Relaxed structures from a DFT study of a Ga vacancy near the interface of Al2O3 on Ga-terminated GaAs(001)

They can include metastable forms and reference structures, such as a clean host or a free molecule. Learned potentials proposed many of the starting structures, and made any amorphous part.

A periodic cell (Al112As96Ga111H4O190, charge -1, net moment 2 μB), relaxed in HSE06:
513
Lattice="11.3358 11.3358 0 -11.3358 11.3358 0 -0.0466 0.1965 31.2178" pbc="T T T"
O 1.745 4.092 0.23
Ga -2.667 8.692 0.159
Ga 8.668 8.692 0.158
Ga -8.765 8.825 0.229
Ga 2.569 8.822 0.231
O 1.744 15.416 0.234
Ga -11.202 11.252 0.321
Ga 0.138 11.252 0.329
Ga -3.168 14.085 0.26
Ga 8.166 14.079 0.26
Ga -5.53 16.838 0.328
Ga 5.801 16.824 0.332
Ga -6.07 11.815 0.488
Ga 5.262 11.802 0.488
Ga 2.865 2.91 0.974
Ga 2.864 14.235 0.978
As -1.521 4.29 1.387
As -1.522 15.631 1.397
As 1.255 7.152 1.474
As -4.27 7.261 1.487
As 7.069 7.266 1.493
As 1.26 18.486 1.473
As -1.439 10.048 1.748
As 9.894 10.049 1.742
As -7.235 10.06 1.703
As 4.1 10.052 1.71
As -9.992 12.673 1.916
As 1.35 12.664 1.934
As -4.374 12.81 1.882
As 6.963 12.792 1.875
As 4.37 4.445 1.96
As 4.374 15.759 1.974
Ga -2.876 5.734 2.926
Ga -2.874 17.083 2.939
Ga -0.117 2.964 3
Ga 2.69 5.848 3.045
Ga -5.727 8.606 3.003
Ga 5.611 8.605 3.02
Ga -0.114 14.299 3.001
Ga 2.695 17.176 3.041
Ga -0.034 8.526 3.072
Ga -0.033 19.868 3.062
Ga -2.888 11.38 3.198
Ga 8.449 11.374 3.203
Ga 2.797 11.338 3.322
Ga -8.544 11.354 3.304
Ga -5.638 14.315 3.35
Ga 5.701 14.276 3.357
As -1.49 1.558 4.51
As 1.325 4.35 4.453
As -1.488 7.116 4.452
As -7.171 7.226 4.462
As 4.154 7.23 4.472
As -4.338 9.958 4.532
As 7.007 9.953 4.543
As -1.492 12.898 4.514
As 1.333 15.68 4.457
As -1.479 18.461 4.459
As -4.197 4.422 4.576
As 1.338 9.913 4.61
As -7.131 12.851 4.625
As -4.204 15.79 4.598
As 1.33 21.261 4.586
As 4.217 12.809 4.66
Ga -0.067 5.746 5.922
Ga -5.744 5.796 5.899
Ga 5.565 5.827 5.943
Ga -2.893 8.533 5.916
Ga 8.454 8.546 5.943
Ga -0.075 11.431 5.923
Ga 11.26 11.432 5.924
Ga -0.061 17.083 5.919
Ga -2.865 2.936 5.993
Ga 2.739 2.96 5.954
Ga -8.547 8.575 5.985
Ga 2.8 8.559 6.036
Ga -5.708 11.414 5.992
Ga -2.863 14.291 5.989
Ga 2.74 14.273 5.952
Ga 5.647 11.362 6.059
As 4.163 4.384 7.35
As -1.488 9.993 7.322
As 9.852 10.019 7.337
As 4.195 15.696 7.327
As 1.341 1.502 7.355
As -1.455 4.343 7.384
As 1.347 7.128 7.377
As -4.328 7.166 7.364
As 7 7.208 7.39
As -7.144 10.008 7.389
As 1.349 12.82 7.364
As 7.068 12.84 7.394
As -4.297 12.863 7.374
As -1.456 15.694 7.389
As 1.355 18.492 7.362
As 4.238 9.925 7.469
Ga -0.069 2.907 8.796
Ga -2.907 5.738 8.786
Ga -5.723 8.595 8.797
Ga -0.053 8.6 8.767
Ga -8.57 11.429 8.794
Ga -2.875 11.419 8.757
Ga 2.787 11.389 8.807
Ga 8.425 11.364 8.848
Ga -0.065 14.243 8.795
Ga -5.743 14.296 8.763
Ga 5.595 14.253 8.764
Ga -2.918 17.105 8.801
Ga 2.789 17.094 8.769
Ga -0.068 19.938 8.766
Ga 2.818 5.814 8.86
As 6.902 9.852 9.948
As 4.297 7.369 9.99
As 1.363 4.332 10.155
As -1.495 7.184 10.175
As -4.289 10.023 10.178
As 1.358 9.989 10.234
As -1.485 12.82 10.211
As 4.21 12.82 10.193
As 9.862 12.814 10.211
As -7.142 12.854 10.184
As -4.342 15.694 10.22
As 1.373 15.667 10.158
As 7.012 15.658 10.212
As -1.5 18.54 10.188
As 4.18 18.526 10.208
As 1.355 21.341 10.223
Ga -0.041 5.76 11.549
Ga 5.534 5.897 11.517
Ga 8.357 8.681 11.523
Ga 5.708 11.324 11.497
Ga -0.046 17.11 11.537
Ga 2.747 2.928 11.582
Ga -5.725 5.783 11.615
Ga 2.836 8.518 11.595
Ga -2.899 8.601 11.609
Ga -5.702 11.435 11.589
Ga -0.047 11.425 11.645
Ga -2.944 14.219 11.616
Ga 2.76 14.236 11.567
Ga 8.405 14.187 11.629
Ga 11.283 11.434 11.658
Ga 2.771 19.93 11.673
As -1.447 4.311 12.923
As 4.152 4.388 12.92
As -1.445 15.657 12.917
As 1.339 7.13 13.027
As -4.352 7.251 13.046
As 6.974 7.272 13.001
As -7.082 10.04 13.036
As -1.461 9.977 13.05
As 4.258 10.024 12.99
As 9.857 9.97 13.023
As 4.146 15.679 12.952
As 1.328 18.463 13.045
As 1.379 1.533 13.059
As -4.346 12.808 13.099
As 6.982 12.762 13.067
As 1.377 12.864 13.05
Ga -2.85 5.756 14.248
Ga -2.866 17.119 14.214
Ga -0.064 2.983 14.438
Ga 2.773 5.709 14.435
Ga -8.452 11.497 14.441
Ga 2.9 11.475 14.408
Ga -5.856 14.315 14.378
Ga -0.063 14.32 14.428
Ga 5.489 14.26 14.379
Ga 2.777 17.04 14.445
Ga -0.016 8.583 14.477
Ga -2.902 11.322 14.487
Ga 8.435 11.316 14.475
Ga -0.045 19.927 14.475
Ga -5.787 8.618 14.584
Ga 5.545 8.619 14.552
As -4.356 4.431 15.572
As -4.349 15.794 15.571
As -1.494 7.049 15.823
As -9.76 9.955 15.776
As 1.587 9.957 15.773
As -1.466 12.831 15.798
As 9.866 12.824 15.798
As -1.505 18.385 15.818
As 4.005 7.211 15.879
As 4.004 18.542 15.89
As 1.359 4.316 15.954
As -7.221 13.001 15.982
As 4.111 12.975 15.98
As 1.356 15.65 15.953
As -4.25 9.959 16.079
As 7.082 9.955 16.068
Ga -3.123 14.235 16.887
Ga 8.213 14.221 16.894
Ga -5.716 5.825 17.038
Ga 5.615 5.835 17.038
Ga -11.112 11.528 16.972
Ga 0.229 11.526 16.967
Ga -5.526 11.743 17.215
Ga 5.812 11.729 17.218
Ga 0.161 5.976 17.325
Ga -3.13 8.027 17.338
Ga 0.156 17.315 17.32
Ga -3.137 19.37 17.334
Ga 2.377 2.725 17.601
Ga 2.382 14.057 17.597
Ga 2.652 8.572 17.671
Ga 2.643 19.919 17.682
O 0.906 7.677 17.912
O -4.345 13.119 17.892
O 6.986 13.112 17.899
O 0.901 19.015 17.911
O -4.67 7.163 17.953
O 6.664 7.167 17.958
H -6.313 16.107 18.048
H 5.021 16.104 18.051
O -10.043 12.571 18.187
O 1.293 12.571 18.184
O -0.164 10.412 18.429
O -0.164 21.747 18.435
O -2.634 3.68 18.464
O -2.631 15.021 18.461
O -7.025 8.388 18.653
O 4.309 8.383 18.658
O -6.535 11.222 18.689
O 4.8 11.213 18.692
Al -0.228 8.706 18.808
Al -0.235 20.041 18.808
O -0.086 5.077 18.927
O -1.909 8.019 18.86
O -0.084 16.415 18.923
O -1.913 19.354 18.858
O 2.82 3.882 19.008
O 2.823 15.215 19.005
O -9.011 9.984 19.216
O 2.319 9.982 19.217
Al -5.518 7.617 19.54
Al 5.816 7.617 19.543
Al -10.212 11.291 19.548
Al 1.123 11.291 19.546
Al -3.787 13.778 19.496
Al 7.545 13.774 19.501
Al -1.313 3.875 19.686
Al -1.311 15.213 19.683
Al -7.313 9.747 19.789
Al 4.014 9.744 19.79
Al 1.377 4.748 20.124
Al -6.117 12.118 20.102
Al 5.217 12.112 20.103
O -4.95 15.115 20.083
O 6.383 15.115 20.085
Al -6.954 15.38 20.078
Al 4.383 15.373 20.077
Al 1.378 16.085 20.12
O 4.928 6.058 20.235
O 4.931 17.397 20.232
O -2.208 2.308 20.325
O 1.885 6.589 20.291
O -4.409 12.086 20.322
O 6.924 12.083 20.327
O -2.205 13.645 20.319
O 1.888 17.925 20.289
O 0.335 3.169 20.357
O -3.989 6.912 20.401
O 0.337 14.507 20.354
O -3.991 18.247 20.403
O -5.265 9.302 20.453
O 6.071 9.299 20.459
Al -2.452 7.695 20.575
O -0.021 8.593 20.587
Al -2.454 19.03 20.575
O -0.021 19.928 20.586
O -6.98 13.56 20.684
O 4.356 13.555 20.683
Al -4.114 5.203 20.809
O -0.436 11.281 20.78
O 10.901 11.281 20.783
Al -4.112 16.537 20.809
O -2.299 4.915 20.864
O -2.297 16.25 20.863
Al 3.469 6.69 21.043
O -9.477 12.22 21.001
O 1.857 12.221 21
Al 3.472 18.027 21.041
O -2.597 9.372 21.112
O 8.739 9.371 21.112
O -7.506 8.443 21.168
O 3.827 8.442 21.171
Al -4.003 10.502 21.209
Al 7.332 10.5 21.212
O -7.05 11.015 21.18
O 4.283 11.011 21.183
O 3.089 4.65 21.279
O 3.093 15.986 21.277
Al 0.575 7.071 21.408
Al -1.598 12.459 21.355
Al 9.738 12.458 21.358
Al 0.577 18.407 21.406
O 0.301 5.296 21.65
Al -0.929 9.798 21.588
O 0.303 16.632 21.648
Al -0.929 21.132 21.589
Al 0.897 2.203 21.669
Al 0.898 13.541 21.667
Al -7.941 12.514 21.811
Al 3.393 12.512 21.812
O -1.449 7.142 22.05
O -1.449 18.477 22.049
Al -6.308 9.268 22.242
Al 5.027 9.267 22.241
O -2.768 11.579 22.233
O 8.568 11.577 22.235
Al -1.349 5.268 22.389
Al -1.347 16.605 22.388
O -4.58 5.207 22.529
O -4.58 16.541 22.529
O -0.568 1.843 22.624
O -0.568 13.181 22.621
O 2.16 2.741 22.819
O -4.861 10.325 22.849
O 2.16 14.077 22.818
O 3.548 6.551 22.917
O 6.474 10.324 22.851
O 3.549 17.887 22.915
Al 2.984 4.476 23.033
O 1.054 7.684 23.014
O -5.296 7.873 23.043
O 6.039 7.872 23.043
Al 2.985 15.812 23.031
O 1.055 19.02 23.013
O -2.316 3.858 23.318
Al -5.946 6.186 23.329
Al 5.391 6.185 23.328
O -0.585 9.686 23.324
O -4.661 13.447 23.272
O 6.675 13.448 23.272
O -2.315 15.194 23.317
O -0.585 21.02 23.325
O -7.349 12.19 23.454
O 3.986 12.19 23.454
Al -4.106 15.133 23.512
Al 7.229 15.134 23.512
O -7.609 9.406 23.6
O 3.727 9.405 23.601
O -6.705 15.711 23.625
O 4.631 15.712 23.625
Al -0.682 7.624 23.821
Al 2.651 7.92 23.786
Al -3.674 11.683 23.76
Al 7.661 11.682 23.761
Al -0.682 18.96 23.82
Al 2.651 19.256 23.786
Al -1.498 2.459 24
O -0.705 5.829 24.023
Al -1.497 13.794 23.998
O -0.703 17.164 24.021
Al -4.202 8.866 24.092
Al 7.134 8.866 24.092
O -9.846 12.018 24.274
O 1.49 12.018 24.273
Al -6.001 12.953 24.278
Al 5.335 12.953 24.278
Al -8.255 10.895 24.449
Al 3.081 10.895 24.449
Al 0.38 10.663 24.472
Al 0.381 21.998 24.471
Al 1.534 2.569 24.606
O 2.027 4.438 24.555
O -3.091 10.191 24.576
O 8.245 10.19 24.577
Al 1.535 13.905 24.605
O 2.027 15.773 24.554
O -2.562 7.813 24.687
O -2.561 19.148 24.686
O -2.573 12.731 24.841
O 8.762 12.73 24.842
O -0.179 3.085 24.955
O 1.765 9.689 25.009
O -0.179 14.421 24.954
O 1.766 21.024 25.008
O -6.031 6.285 25.082
O 5.306 6.284 25.081
O -4.913 11.833 25.213
O 6.422 11.833 25.213
O -4.517 15.547 25.161
O 6.818 15.549 25.161
Al -0.466 4.805 25.391
Al -6.325 15.791 25.41
Al 5.011 15.792 25.411
Al -0.466 16.141 25.39
O 2.323 7.183 25.464
Al -1.852 9.38 25.502
O -6.659 13.982 25.517
O 4.677 13.983 25.517
O 2.324 18.519 25.463
Al -1.852 20.715 25.502
O -0.313 8.174 25.564
O -5.222 8.956 25.628
O 6.114 8.956 25.628
O -0.312 19.509 25.564
O -0.725 10.774 25.825
O -0.725 22.109 25.825
O -7.346 11.394 25.928
O 3.989 11.395 25.928
Al 2.244 5.46 26.009
Al 2.243 16.796 26.008
Al 1.336 8.464 26.222
Al 1.336 19.8 26.222
O -1.942 5.13 26.327
Al -5.478 7.332 26.343
Al 5.858 7.332 26.342
O -1.942 16.466 26.326
O 2.023 2.295 26.369
Al -5.687 10.526 26.372
Al 5.648 10.525 26.371
Al -3.543 12.484 26.417
Al 7.792 12.483 26.417
O 2.023 13.63 26.368
Al -2.372 7.098 26.499
Al -2.371 18.433 26.499
O 3.754 4.87 26.637
Al -7.637 13.061 26.596
Al 3.699 13.061 26.597
O 3.753 16.207 26.638
Al -3.728 4.57 26.718
O 0.625 5.231 26.727
Al -3.728 15.905 26.717
O 0.625 16.567 26.727
O -3.993 6.505 26.82
O -3.992 17.841 26.82
O -3.417 14.113 27.038
O 7.917 14.112 27.038
O -2.453 8.908 27.098
O -2.453 20.243 27.097
O -6.72 7.239 27.587
O 4.616 7.239 27.585
Al -0.801 11.08 27.554
Al 10.535 11.08 27.554
O -4.653 11.491 27.61
O 6.681 11.489 27.61
O 2.083 9.017 27.745
O 2.085 20.354 27.744
Al 0.857 2.295 27.768
O -6.51 9.843 27.845
O 4.824 9.842 27.843
O -2.262 12.017 27.798
O 9.073 12.016 27.796
Al 0.857 13.63 27.768
O -5.293 15.867 27.788
O 6.041 15.867 27.787
O -0.666 3.159 27.985
O -1.387 6.913 27.988
O -10.644 11.888 28.02
O 0.692 11.888 28.021
O -0.664 14.496 27.985
O -1.385 18.249 27.988
Al -0.935 5.171 28.085
Al -0.933 16.507 28.086
O -6.99 13.011 28.211
O 4.346 13.01 28.211
Al 4.502 5.543 28.254
Al 4.5 16.878 28.256
Al -2.326 2.652 28.422
Al -7.595 8.543 28.384
Al 3.74 8.542 28.384
Al -2.324 13.989 28.423
O -0.326 9.695 28.511
O -0.326 21.031 28.51
O -2.723 4.513 28.725
O -2.721 15.85 28.724
Al -1.675 8.542 28.763
Al -6.506 11.317 28.77
Al 4.829 11.315 28.767
Al -1.675 19.878 28.762
Al -9.914 10.351 28.915
Al 1.422 10.351 28.916
O 1.86 2.836 29.107
O 3.019 5.387 29.09
O 1.86 14.17 29.107
O 3.017 16.72 29.093
Al -3.642 11.455 29.214
Al 7.692 11.452 29.213
Al -4.397 4.854 29.28
O -8.316 11.293 29.282
O 3.02 11.291 29.279
Al -4.394 16.194 29.279
Al 3.132 13.05 29.526
Al -8.204 13.052 29.526
O 0.092 5.338 29.574
O 0.092 16.671 29.577
O -5.669 6.013 29.735
O 5.672 6.02 29.731
O -2.912 9.843 29.714
O 8.423 9.84 29.712
Al 1.71 4.576 29.776
Al 1.71 15.908 29.781
O -3.042 13.186 29.875
O 8.291 13.182 29.873
O -7.833 8.487 30.058
O 3.502 8.487 30.058
O -5.326 11.457 30.079
O 6.007 11.45 30.078
H -0.561 0.963 30.405
H -0.554 12.308 30.419
O -1.554 7.72 30.462
O -1.554 19.055 30.462
O 1.177 10.148 30.7
O 1.176 21.482 30.698
O -4.419 15.568 30.914
O 6.913 15.56 30.914
O -7.401 13.307 31.046
O 3.933 13.299 31.048
Ga -0.478 6.252 31.134
Ga -0.477 17.59 31.136
